DFT results

[PET-MAD-S 1.6 (machine-learned potential)] Ti2Hf3Ge3 (P6_3/mcm, No. 193), neutral V_Ti, 32-atom cell, chemical potentials of the pure elements: formation energy = 2.51 eV
[DFT-HSE06] K2Se5(110) surface (C2/m, No. 12), 12.3-Å-thick slab: computed smallest direct gap = 2.125 eV
[rVV10] CrCeS3(010) surface (Pnma, No. 62), 7.4-Å-thick slab (remark: doubtful: it includes the strain energy of another functional's geometry): surface energy = 0.98 J/m2
[N12] CuNaClI (P3m1, No. 156), neutral Na_i, 36-site supercell: computed widest gap near the Fermi level = 1.461 eV, computed gap between filled and empty levels = 0.000 eV
[DFT-r2SCAN] Al2InZn2(100) surface (I4/mmm, No. 139), 9.9-Å-thick slab (remark: doubtful): density of states within about 0.2 eV of the Fermi level = 0.373 states/eV per atom
[vdW-DF3-opt1] PdB11Si4 (P1, No. 1), middle one of the dopant pairs (remark: doubtful: it includes the strain energy of another functional's geometry): interaction energy of the pair (negative for attraction) = -2.508 eV
[DFT-r2SCAN] Al3CuTi4 (P4/mmm, No. 123), Ge_Al (site 2 of 2), 1 in every 12 substituted: substitution energy = -0.16 eV
[PET-OMat-S (machine-learned potential)] GaInPd2Ca (P4/nmm, No. 129): volume = 21.0 Å³/atom
[DFT-r2SCAN] BNbO4 (F-43m, No. 216), P_O, 1 in every 16 substituted: lattice constant a = 7.471 Å, mean distance from the doped site to its nearest neighbour = 2.070 Å, change in volume per atom = -4.909 %
[DFT-r2SCAN] FeSi-type CoSi, Hf_Co, with 12.5% hafnium: lattice constant a = 4.525 Å, mean distance from the doped site to its 13 nearest neighbours = 2.636 Å, change in volume per atom = 9.949 %
[OFR2] CrLuO4 (I4_1/amd, No. 141), neutral V_Lu, 36-atom cell, chemical potentials of the pure elements (remark: doubtful: it includes the strain energy of another functional's geometry): formation energy = 8.45 eV
[PET-OMAD-S (machine-learned potential)] CaCs2Se2 (Ibam, No. 72): bulk modulus = 17 GPa